In4GaSb5 (Imm2)
functional: GGA-PBEsol
lowest optical phonon frequency at Γ (imaginary shown as negative): 35.41 1/cm

Y3C2Br (P-3m1)
functional: PET-OMat-S (machine-learned potential)
lowest optical phonon frequency at Γ (imaginary shown as negative): 58.43 1/cm

O4Sn3Zn (Pmm2)
functional: SevenNet-l3i5+D3(BJ) (machine-learned potential)
lowest optical phonon frequency at Γ (imaginary shown as negative): 66.83 1/cm

Ti2PdZn (P4mm)
functional: PET-OMat-S (machine-learned potential)
lowest optical phonon frequency at Γ (imaginary shown as negative): 146.7 1/cm

BiRh2SbZr2 (R3m)
functional: GGA-PBE
lowest optical phonon frequency at Γ (imaginary shown as negative): 88.93 1/cm

Sb4Se3Te3 (C2/m)
functional: GGA-PBE
lowest optical phonon frequency at Γ (imaginary shown as negative): 27.28 1/cm

Bi8PdPt3 (R-3)
functional: PET-OMat-S (machine-learned potential)
lowest optical phonon frequency at Γ (imaginary shown as negative): 16.60 1/cm

AsPTa2 (Imm2)
functional: GGA-PBE
lowest optical phonon frequency at Γ (imaginary shown as negative): 126.2 1/cm

Bi3SbSe2Te4 (Cm)
functional: GGA-PBEsol
lowest optical phonon frequency at Γ (imaginary shown as negative): 34.41 1/cm

AgCu6 (C2/m)
functional: PET-OMAD-S (machine-learned potential)
lowest optical phonon frequency at Γ (imaginary shown as negative): 105.2 1/cm

AlIn5As6 (Cm)
functional: GGA-PBEsol
lowest optical phonon frequency at Γ (imaginary shown as negative): 42.48 1/cm

AuBiTe4 (P2/m)
functional: PET-MAD-S 1.6 (machine-learned potential)
lowest optical phonon frequency at Γ (imaginary shown as negative): 30.04 1/cm

AsBiGaIn (R3m)
functional: PET-OMat-S (machine-learned potential)
lowest optical phonon frequency at Γ (imaginary shown as negative): 34.22 1/cm

HfSi2Zr (Pmn2_1)
functional: PET-OMAD-S (machine-learned potential)
lowest optical phonon frequency at Γ (imaginary shown as negative): 111.8 1/cm

TaW6 (C2/m)
functional: SevenNet-0 (machine-learned potential)
lowest optical phonon frequency at Γ (imaginary shown as negative): 77.53 1/cm

N3Sc2Y (I4/mmm)
functional: SevenNet-l3i5 (machine-learned potential)
lowest optical phonon frequency at Γ (imaginary shown as negative): 166.4 1/cm

MnZnPCl (R3m)
functional: MACE-MPA-0+D3(BJ) (machine-learned potential)
remark: not the ground state
lowest optical phonon frequency at Γ (imaginary shown as negative): 68.67 1/cm

STe2Zn3 (I-4m2)
functional: GGA-PBE
lowest optical phonon frequency at Γ (imaginary shown as negative): 51.11 1/cm

S2Sc2Se (I-4m2)
functional: r²SCAN
lowest optical phonon frequency at Γ (imaginary shown as negative): 61.14 1/cm

GeBiTe2 (P2/m)
functional: GGA-PBEsol
lowest optical phonon frequency at Γ (imaginary shown as negative): -90.96 1/cm

HfN3Ti2 (I4/mmm)
functional: PET-MAD-S 1.6 (machine-learned potential)
lowest optical phonon frequency at Γ (imaginary shown as negative): 131.4 1/cm

AsGaInN (R3m)
functional: PET-MAD-S 1.6 (machine-learned potential)
lowest optical phonon frequency at Γ (imaginary shown as negative): 63.98 1/cm

VGe2Sb (R3m)
functional: GGA-PBEsol
lowest optical phonon frequency at Γ (imaginary shown as negative): 86.47 1/cm

yttrium niobate (P2/c)
functional: GGA-PBEsol
lowest optical phonon frequency at Γ (imaginary shown as negative): 143.7 1/cm
ε∞ (isotropic average): 4.987
long-wavelength index of refraction (isotropic average): 2.233